the H-elimination step cyclo[CH$_{2}$CH$_{2}$CH$_{2}$CH$_{2}$CH$_{2}$]* → cyclo[CH$_{2}$CH$_{2}$CH$_{2}$CH$_{2}$CH]* + H* on an Cu(111) slab was studied in RPBE//rev-vdW-DF2 (remark: the reactant is unbound in this method, so this means little), where its intrinsic activation energy of the surface step, from the adsorbed reactant equals 1.74 eV. Within rev-vdW-DF2, CH$_{3}$OH(ads) → CH$_{2}$OH(ads) + H(ads) on Ir(111) at a F precoverage of 3.9 nm⁻² (surface cell area 1.03 nm²) (remark: this method missed its lab check on clean surfaces' barriers) is found to have an intrinsic activation energy of the surface step, from the adsorbed reactant of 0.80 eV, an E$_{TS}$ − E(separately adsorbed products) of 0.83 eV and a transition-state destabilisation relative to the clean surface, both energies referenced to the gas (positive = less stable) of -0.76 eV. Within optB88-vdW//rev-vdW-DF2, MoOBr$_{4}$* dissociation to MoBr$_{4}$* and O* on the Mo/N termination of β-Mo$_{2}$N(001) (remark: the same calculation in rev-vdW-DF2 missed its lab check; the path may rise further; a much lower path may exist; only an estimate, as no saddle converged; further bonds break past the saddle) is found to have an intrinsic activation energy of the surface step, from the adsorbed reactant of 1.40 eV and a transition-state level on the energy profile, with the gas-phase reactant as zero of -5.08 eV. Within optB88-vdW//rev-vdW-DF2, the reaction Ti(CH3CH(CH3)O)2(NH3)* → Ti(CH3CH(CH3)OH)(CH3CH(CH3)O)(NH2)* on N/Ti-terminated TiN(100) (remark: the same calculation in rev-vdW-DF2 missed its lab check) is found to have an intrinsic activation energy of the surface step, from the adsorbed reactant of 1.10 eV. the surface reaction H$_{2}$* → 2 H* over the Si-terminated (111) plane of NiSi$_{2}$ was studied in RPBE//rev-vdW-DF2, where its intrinsic activation energy of the surface step, from the adsorbed reactant equals 0.91 eV and its transition-state level on the energy profile, with the gas-phase reactant as zero equals 0.92 eV. the reaction CH2NH* → CHNH* + H* on W(110) was studied in r2SCAN+rVV10//rev-vdW-DF2 (remark: the same calculation in rev-vdW-DF2 missed its lab check), where its intrinsic activation energy of the surface step, from the adsorbed reactant equals 0.31 eV and its transition-state level on the energy profile, with the gas-phase reactant as zero equals -2.87 eV. the reaction SiI2OCH(CH2N(CH3)2)(CH3)* → SiIOCH(CH2N(CH3)2)(CH3)* + I* on Ni/Si-terminated NiSi(111) was studied in rev-vdW-DF2 (remark: this method missed its lab check), where its intrinsic activation energy of the surface step, from the adsorbed reactant equals 0.11 eV. the reaction Al(acac)(CH3)* → Al(acac)* + CH3* on Al/Ni-terminated NiAl(110) (acac: acetylacetonate) was studied in rev-vdW-DF2 (remark: this method missed its lab check), where its intrinsic activation energy of the surface step, from the adsorbed reactant equals 0.88 eV.